| formula | case | method | remark | O-H distance in the transition state (breaking bond) [Å] | magnitude of the transition state's imaginary frequency (rigid slab) [cm-1] | net Bader charge on the adsorbate in the transition state [e] | zero-point correction to the forward barrier [eV] |
|---|---|---|---|---|---|---|---|
| the reaction H2O* → OH* + H* on Ru(0001) precovered with 1.3 hfac per nm² | 1.59 nm² cell, hfac: hexafluoroacetylacetonate | rev-vdW-DF2 | the barrier may be too high, as the path starts above the reactants' lowest state | 1.47 | 1155 | -0.32 | -0.24 |
| OH* + * → H* + O* on Ir(100), with * a surface site | - | rev-vdW-DF2 | - | 1.40 | 1423 | -0.60 | -0.21 |